Computed values

Sr$_2$Ag$_4$ZnSn$_3$ (P$\bar{4}$m2, No. 115) by r2SCAN -> shear modulus 17.4 GPa, Young's modulus 47.4 GPa, Poisson ratio 0.36, density 6.96 g/cm³, hydrostatic bulk modulus 56.0 GPa, universal anisotropy index 0.65
V2Ni3B2 (Cmmm) by r2SCAN -> width of hyperbolic range 0.00 eV, mean interband ε2 from 800 to 2500 nm 57
BaGd$_2$PtO$_5$ (P4/mbm, No. 127) by r2SCAN -> largest spin moment within a sphere 6.84 μB, mean spin splitting in the top 1 eV of filled states 0.015 eV, mean spin splitting in the bottom 1 eV of empty states 0.013 eV, best other order less best altermagnet -0.1 meV per magnetic atom
CuTi$_2$O$_5$ (C2/c, No. 15) by r2SCAN -> elastic constant (C11) 255 GPa, elastic constant (C12) 125 GPa, elastic constant (C13) 126 GPa, elastic constant (C22) 280 GPa, elastic constant (C23) 108 GPa, elastic constant (C33) 302 GPa
NaAuSe2 (P21/c) by r2SCAN -> hole mass (along b) 1.1 m_e, hole mass (at 4° from [101]) 2.0 m_e, hole mass (at 2° from [10−1]) 4.0 m_e
BaCaCu$_{10}$ (Pmmm, No. 47) by r2SCAN -> quadrupole coupling size (Ca) 2.77 MHz, highest NQR line (Ca) 0.592 MHz
BaRe$_2$O$_8$ (P$\bar{3}$m1, No. 164) by r²SCAN+rVV10 -> electron mass (in the ab plane) 1.5 m_e, electron mass (along c) 2.2 m_e
C$_{14}$H$_{28}$N$_2$O$_8$ (P$\bar{1}$, No. 2) by r²SCAN+rVV10 -> elastic constant (C24) -1.5 GPa, elastic constant (C25) -0.7 GPa, elastic constant (C26) 4.7 GPa, elastic constant (C34) -3.5 GPa, elastic constant (C35) -4.9 GPa, elastic constant (C36) 4.3 GPa